According to r2SCAN meta-GGA, Bi6O12Te [R-3, No. 148] has a change of the mean refractive index with pressure of 16.71 10⁻³ per GPa, a largest stress-optic coefficient of 42.32 per TPa, a largest acousto-optic figure of merit for longitudinal sound of 45.64 10⁻¹⁵ s³/kg and a largest Brillouin figure n⁷p²/ρv of 753.7 10⁻⁹ m² s/kg.
According to r2SCAN+rVV10, O9Ti3Y2 [Pna21, No. 33] has a change of the mean refractive index with pressure of 1.91 10⁻³ per GPa, a largest stress-optic coefficient of 6.60 per TPa, a largest acousto-optic figure of merit for longitudinal sound of 5.09 10⁻¹⁵ s³/kg and a largest Brillouin figure n⁷p²/ρv of 221.2 10⁻⁹ m² s/kg.
At the r2SCAN+rVV10 level, AlCDyO [R-3m, No. 166] shows a change of the mean refractive index with pressure of -1.98 10⁻³ per GPa, a largest stress-optic coefficient of 10.34 per TPa, a largest acousto-optic figure of merit for longitudinal sound of 4.46 10⁻¹⁵ s³/kg and a largest Brillouin figure n⁷p²/ρv of 27.7 10⁻⁹ m² s/kg.
According to r2SCAN meta-GGA, OTeZr [P4/nmm, No. 129] has a change of the mean refractive index with pressure of 118.09 10⁻³ per GPa, a largest stress-optic coefficient of 161.75 per TPa, a largest acousto-optic figure of merit for longitudinal sound of 2614.94 10⁻¹⁵ s³/kg and a largest Brillouin figure n⁷p²/ρv of 4816.3 10⁻⁹ m² s/kg.
At the r2SCAN+rVV10 level, Cl4CuIn [P-42c, No. 112] shows a change of the mean refractive index with pressure of 34.88 10⁻³ per GPa, a largest stress-optic coefficient of 52.21 per TPa, a largest acousto-optic figure of merit for longitudinal sound of 59.89 10⁻¹⁵ s³/kg and a largest Brillouin figure n⁷p²/ρv of 648 10⁻⁹ m² s/kg.
According to r2SCAN+rVV10, chalcopyrite BCuSe2 has a change of the mean refractive index with pressure of -1.18 10⁻³ per GPa, a largest stress-optic coefficient of 26.68 per TPa, a largest acousto-optic figure of merit for longitudinal sound of 16.92 10⁻¹⁵ s³/kg and a largest Brillouin figure n⁷p²/ρv of 302 10⁻⁹ m² s/kg.
According to r2SCAN+rVV10, C2KNdO6 [Pc, No. 7] has a change of the mean refractive index with pressure of 6.89 10⁻³ per GPa, a largest acousto-optic figure of merit for longitudinal sound of 2.70 10⁻¹⁵ s³/kg and a largest Brillouin figure n⁷p²/ρv of 126.2 10⁻⁹ m² s/kg.
At the r2SCAN+rVV10 level, CuGaI4 [P-42c] shows a change of the mean refractive index with pressure of 67.80 10⁻³ per GPa, a largest stress-optic coefficient of 61.25 per TPa, a largest acousto-optic figure of merit for longitudinal sound of 129.02 10⁻¹⁵ s³/kg and a largest Brillouin figure n⁷p²/ρv of 1313 10⁻⁹ m² s/kg.
According to r2SCAN+rVV10, RbNaTa2O6 [Amm2] has a change of the mean refractive index with pressure of 5.26 10⁻³ per GPa, a largest acousto-optic figure of merit for longitudinal sound of 22.00 10⁻¹⁵ s³/kg and a largest Brillouin figure n⁷p²/ρv of 1116.3 10⁻⁹ m² s/kg.
At the r2SCAN+rVV10 level, orthorhombic bismuth calcium niobate shows a change of the mean refractive index with pressure of 9.21 10⁻³ per GPa, a largest stress-optic coefficient of 8.55 per TPa, a largest acousto-optic figure of merit for longitudinal sound of 11.18 10⁻¹⁵ s³/kg and a largest Brillouin figure n⁷p²/ρv of 630 10⁻⁹ m² s/kg.
At the r2SCAN+rVV10 level, MgZn2Se3 [Cmc21] shows a change of the mean refractive index with pressure of -0.74 10⁻³ per GPa, a largest stress-optic coefficient of 15.1 per TPa, a largest acousto-optic figure of merit for longitudinal sound of 1.81 10⁻¹⁵ s³/kg and a largest Brillouin figure n⁷p²/ρv of 19.7 10⁻⁹ m² s/kg.
At the r2SCAN+rVV10 level, BiGeTe3 [R-3, No. 148] shows a change of the mean refractive index with pressure of 249.58 10⁻³ per GPa, a largest stress-optic coefficient of 276.11 per TPa, a largest acousto-optic figure of merit for longitudinal sound of 9191.1 10⁻¹⁵ s³/kg and a largest Brillouin figure n⁷p²/ρv of 43356.8 10⁻⁹ m² s/kg.
According to r2SCAN+rVV10, ordered MgSe0.75S0.25 [P-43m, No. 215] has a change of the mean refractive index with pressure of 1.28 10⁻³ per GPa, a largest stress-optic coefficient of 8.64 per TPa, a largest acousto-optic figure of merit for longitudinal sound of 0.24 10⁻¹⁵ s³/kg and a largest Brillouin figure n⁷p²/ρv of 13.5 10⁻⁹ m² s/kg.
At the r2SCAN+rVV10 level, cubic zinc(II) sulfide shows a change of the mean refractive index with pressure of 0.53 10⁻³ per GPa, a largest stress-optic coefficient of 18.82 per TPa, a largest acousto-optic figure of merit for longitudinal sound of 2.01 10⁻¹⁵ s³/kg and a largest Brillouin figure n⁷p²/ρv of 76.0 10⁻⁹ m² s/kg.
At the r2SCAN+rVV10 level, Ba3O9Te2 [R-3c, No. 167] shows a change of the mean refractive index with pressure of 6.85 10⁻³ per GPa, a largest stress-optic coefficient of 10.1 per TPa, a largest acousto-optic figure of merit for longitudinal sound of 3.91 10⁻¹⁵ s³/kg and a largest Brillouin figure n⁷p²/ρv of 105.4 10⁻⁹ m² s/kg.
At the r2SCAN+rVV10 level, ScSrTe4Y [Pnma, No. 62] shows a change of the mean refractive index with pressure of 26.02 10⁻³ per GPa, a largest stress-optic coefficient of 20.47 per TPa, a largest acousto-optic figure of merit for longitudinal sound of 49.45 10⁻¹⁵ s³/kg and a largest Brillouin figure n⁷p²/ρv of 1171.3 10⁻⁹ m² s/kg.
At the r2SCAN+rVV10 level, Ruddlesden-Popper Ba2ZrO4 [I4/mmm] shows a change of the mean refractive index with pressure of 1.96 10⁻³ per GPa, a largest stress-optic coefficient of 4.90 per TPa, a largest acousto-optic figure of merit for longitudinal sound of 1.90 10⁻¹⁵ s³/kg and a largest Brillouin figure n⁷p²/ρv of 48.9 10⁻⁹ m² s/kg.
According to r2SCAN+rVV10, Cu2MgS4Si [I-42m, No. 121] has a change of the mean refractive index with pressure of 3.32 10⁻³ per GPa, a largest stress-optic coefficient of 27.2 per TPa, a largest acousto-optic figure of merit for longitudinal sound of 2.84 10⁻¹⁵ s³/kg and a largest Brillouin figure n⁷p²/ρv of 281.8 10⁻⁹ m² s/kg.
According to r2SCAN+rVV10, Cu2S3SeSiZn [P1, No. 1] has a change of the mean refractive index with pressure of 1.25 10⁻³ per GPa, a largest stress-optic coefficient of 29.13 per TPa, a largest acousto-optic figure of merit for longitudinal sound of 6.16 10⁻¹⁵ s³/kg and a largest Brillouin figure n⁷p²/ρv of 270 10⁻⁹ m² s/kg.
According to r2SCAN+rVV10, AgZnGaTe3 [P-4] has a change of the mean refractive index with pressure of -14.60 10⁻³ per GPa, a largest stress-optic coefficient of 46.29 per TPa, a largest acousto-optic figure of merit for longitudinal sound of 72.01 10⁻¹⁵ s³/kg and a largest Brillouin figure n⁷p²/ρv of 388 10⁻⁹ m² s/kg.
At the r2SCAN+rVV10 level, Al2Cu2STe3 [C2, No. 5] shows a change of the mean refractive index with pressure of 0.31 10⁻³ per GPa, a largest stress-optic coefficient of 36.65 per TPa, a largest acousto-optic figure of merit for longitudinal sound of 10.66 10⁻¹⁵ s³/kg and a largest Brillouin figure n⁷p²/ρv of 198 10⁻⁹ m² s/kg.
According to r2SCAN+rVV10, MgBe2Te3 [Cmc21] has a change of the mean refractive index with pressure of 6.25 10⁻³ per GPa, a largest stress-optic coefficient of 13.5 per TPa, a largest acousto-optic figure of merit for longitudinal sound of 3.17 10⁻¹⁵ s³/kg and a largest Brillouin figure n⁷p²/ρv of 173.5 10⁻⁹ m² s/kg.
At the r2SCAN meta-GGA level, zircon terbium orthovanadate shows a change of the mean refractive index with pressure of 2.91 10⁻³ per GPa, a largest stress-optic coefficient of 16.13 per TPa, a largest acousto-optic figure of merit for longitudinal sound of 3.03 10⁻¹⁵ s³/kg and a largest Brillouin figure n⁷p²/ρv of 177.5 10⁻⁹ m² s/kg.